At the GGA-PBE level, RbO$_{3}$Cl (space group R3m) shows an average ε$_{∞}$ of 2.297, a n$_{∞}$ (orientational average) of 1.516 and a refractive index difference n$_{e}$ − n$_{o}$ of -0.119. Experimentally, it has a refractive index of 1.484 (at 589 nm, along c). According to MS2, the WMo$_{2}$Si$_{6}$ (001) surface (space group C222) (19.9 Å film) has an electron work function of 4.19 eV. At the GGA-PBE level, the NbNiSi (101) surface (space group P4$_{2}$/mmc) (13.2 Å film) shows an electron work function of 3.47 eV. According to MACE-MPA-0 (machine-learned potential), the HfZrZn (110) surface (space group I4mm) (9.1 Å film) has a surface energy γ of 1.62 J/m^2. At the r²SCAN level, the Mg$_{2}$Hg (100) surface (space group Pnma) (6.1 Å film) shows a calculated electronic band gap of 0.00 eV. In the lab, bulk Mg2Hg (phase not stated) shows a band gap of 0 eV (a metal, no gap). According to r²SCAN, the (010) surface of Ge5Si (space group Imm2) (12.1 Å film, hydrogen-capped) has a calculated electronic band gap of 1.09 eV. At the r²SCAN level, ordered W$_{0.5}$Mo$_{0.5}$Si$_{2}$ (space group P4/mmm) shows a DOS within ~0.4 eV of E$_{F}$ of 0.102 states/eV per atom. According to HSE, wurtzite indium nitride (space group P6$_{3}$mc) has a calculated electronic band gap of 0.56 eV. When it is measured, the band gap is 0.7 eV (wurtzite, 298 K, approximate). According to GGA-PBEsol, TaHgS$_{2}$ (space group R-3m) has a volume per atom of 20.7 Å³ per atom. According to GGA-PBEsol, a Ta atom occupying a Ti lattice site (TaTi) in rock salt titanium nitride (space group Fm-3m) (1 in 16) (remark: doubtful: it includes the strain energy of another functional's geometry) has a substitution energy of 1.56 eV. At the PET-MAD-S 1.6 (machine-learned potential) level, a neutral Al vacancy in C15 ScAl2 (space group Fd-3m) (24-atom cell, Sc-rich) shows a ΔE$_{f}$ of 1.00 eV. At the HSE06@PBE level, a 2D sheet of ordered In$_{0.75}$Ga$_{0.25}$Te (space group Pm) (1 layer) shows a calculated electronic band gap of 2.01 eV. At the GGA-PBE level, an O atom occupying a F lattice site (OF) in calcium fluoride (space group Fm-3m) (1 in 16) shows a substitution energy of 4.55 eV. At the SCAN level, a neutral Ti vacancy defect (VTi) in TiTaAl$_{6}$ (space group P4/mmm) (32-atom cell, from the pure elements) (remark: doubtful: it includes the strain energy of another functional's geometry) shows a ΔE$_{f}$ of 2.73 eV. According to GGA-PBE, SnGeSi$_{2}$O$_{8}$ (space group Cmmm) has an a of 6.206 angstrom, a b-axis length of 6.372 angstrom and a unit cell dimension c of 5.791 angstrom. At the MACE-MPA-0 (machine-learned potential) level, a 2D sheet of SnPtSe$_{2}$S$_{2}$ shows a ΔE$_{mix}$ vs. isostructural 2D SnPtSe$_{4}$ and 2D SnPtS$_{4}$ of -15.09 meV/atom.